{"formula": "Co at the Σ5 (001) twist grain boundary in fcc Ir", "case": "substituting for Ir, 1.35 solute atoms per nm²", "xc": "LDA + Landauer transport", "remark": "the same calculation in r2SCAN missed its lab check on pure metals' clean boundaries; what a magnetic solute adds depends strongly on the functional; the functionals differ on the solute's moment; may not be converged", "spin-up resistance-area product [fΩ m²]": 1.23, "specific resistance for spin-down electrons [fΩ m²]": 1.21}
{"formula": "CoSi(001)/TaN(111)/CoSi(001) junction with B20 CoSi leads and 7 atomic planes of N-terminated rock-salt TaN", "case": "listed from the bottom up, matched at 5:12:5 surface cells, strained by up to 2.7%, each crystal's close-packed rows turned from the last one's by 7° then 7°", "xc": "r²SCAN + Landauer transport", "remark": "this method missed its lab check on sharp joins of pure metals; an idealized interface; sensitive to the Fermi level; a layer is distorted or partly rebuilt; sensitive to the cell, as the crystal has few channels", "spin-up resistance-area product [fΩ m²]": 221, "specific resistance for spin-down electrons [fΩ m²]": 635}
{"formula": "Co substituting for Ni at the Σ7 (321)[-111] symmetric tilt grain boundary in CsCl-type NiAl", "case": "3.26 solute atoms per nm²", "xc": "r²SCAN + Landauer transport", "remark": "this method missed its lab check on pure metals' clean boundaries; what a magnetic solute adds depends strongly on the functional; the functionals differ on the solute's moment; may not be converged", "spin-up resistance-area product [fΩ m²]": 1.47, "specific resistance for spin-down electrons [fΩ m²]": 2.74}
{"formula": "Mn-for-Ti substitution at the (113) twin boundary of C54-TiSi2", "case": "1.4 solute atoms per nm², with a the shortest axis and c the longest", "xc": "LDA + Landauer transport", "remark": "the same calculation in r2SCAN missed its lab check on pure metals' clean boundaries; what a magnetic solute adds depends strongly on the functional; the functionals differ on the solute's moment; may not be converged; its magnetic state is unsure", "spin-up resistance-area product [fΩ m²]": 3.82, "specific resistance for spin-down electrons [fΩ m²]": 3.82}